CaVAsO6 (space group P-31c) was studied in r2SCAN shifted to the HSE06 gap, where its refractive index at 589 nm (across c) equals 2.34 and its refractive index at 589 nm (along c) equals 2.13.
Within r2SCAN+U+rVV10, C7H13FeNO9 (space group P-1) is found to have a mean Bader charge (N) of -1.34 e, a mean Bader charge (H) of 0.51 e, a mean Bader charge (Fe) of 1.54 e, a mean Bader charge (C) of 0.65 e and a mean Bader charge (O) of -1.26 e.
MnWN2 (space group Pbcm) was studied in r2SCAN, where its volume equals 10.2 Å³ per atom.
Within r2SCAN, Ir6Ga5Al (space group Immm) is found to have an electrons per atom (filled shells, Ir 5d) of 8.1, a band centre from the Fermi level (filled shells, Ir 5d) of -3.92 eV, an electrons per atom (filled shells, Ga 4s) of 1.0, a band centre from the Fermi level (filled shells, Ga 4s) of -9.01 eV, an electrons per atom (filled shells, Ga 4p) of 2.2 and a band centre from the Fermi level (filled shells, Ga 4p) of -5.83 eV.
Within r2SCAN, Ti3ZnN (space group P63/mmc) is found to have a resistivity times mean free path along worst axis of 37.5 ×10⁻¹⁶ Ω m².
KAuF5 (space group P-1) was studied in r2SCAN, where its energy above hull equals 21 meV/atom, its cohesive energy equals 3.03 eV/atom, its density equals 4.77 g/cm³ and its formation energy with spin-orbit coupling equals -1.819 eV/atom.
Within r2SCAN, ZnTaO3F (space group P-1) is found to have a bulk over shear modulus of 2.05, a longitudinal sound speed of 4.23 km/s, a transverse sound speed of 2.30 km/s, a mean sound speed of 2.57 km/s, a Debye temperature of 327 K and a minimum lattice thermal conductivity of 0.90 W/(m K).
Ni2Pt3Zn (space group P4/mmm) was studied in r2SCAN, where its interband ε2 (0.5 eV) equals 88, its interband ε2 (0.75 eV) equals 51, its interband ε2 (1 eV) equals 35, its interband ε2 (1.25 eV) equals 30, its interband ε2 (1.5 eV) equals 26 and its interband ε2 (2 eV) equals 21.
Within r2SCAN+rVV10, NaPbSI (space group R3m) is found to have a hole mass (in the ab plane) of 1.2 m_e and a hole mass (along c) of 1.1 m_e.
Ba2SrWO6 (space group Pn-3) was studied in r2SCAN, where its mean Bader charge (Ba) equals 1.61 e, its mean Bader charge (Sr) equals 1.58 e, its mean Bader charge (W) equals 3.15 e and its mean Bader charge (O) equals -1.32 e.
Ca2PdPt (space group Fm-3m) was studied in r2SCAN (remark: metallic, and in good metals electrons carry most of the heat), where its electronic thermal conductivity by Wiedemann Franz at 300 K equals 80 W/(m K), its bulk over shear modulus equals 2.70, its longitudinal sound speed equals 3.76 km/s, its transverse sound speed equals 1.87 km/s, its mean sound speed equals 2.10 km/s, its Debye temperature equals 227 K and its minimum lattice thermal conductivity equals 0.55 W/(m K).
Zr3SnO4F6 (space group Fm-3m) was studied in r2SCAN shifted to the HSE06 gap, where its refractive index at long wavelengths equals 2.01, its electronic permittivity equals 4.06, its refractive index at 589 nm equals 2.06, its Abbe number equals 29, its onset of direct absorption at 1 per μm equals 4.14 eV and its calculated onset above band gap equals 0.83 eV.